First-principles data

Ca₃Sr₂K [P4/mmm] by r²SCAN → atomic volume 51.7 A^3/atom
CuNiIrBa [R3m], (0001) plane strained biaxially by -0.8% by r²SCAN → atomic volume 20.7 A^3/atom
ZrTi2InB [P4/mmm] by r²SCAN+SOC → atomic volume 17.5 A^3/atom
AlHg₂LiSe₄ [I-4] by PET-MAD-S 1.6+D3(BJ) (machine-learned potential) (remark: without LO-TO splitting) → top zone-centre optical mode 373 cm⁻¹